r2SCAN+rVV10 gives the etch step *Ru + *Br → RuBr(g) (the Ru is an adatom, and takes Br from the terrace) on Ru(10-10) + 1.1 Br nm⁻² (terrace) (0.92 nm² cell) (remark: its electronic state is in doubt; r2SCAN+rVV10's magnetism here may be an artefact) a qTS(Br) of the reacting atom (Bader) of -0.45 e.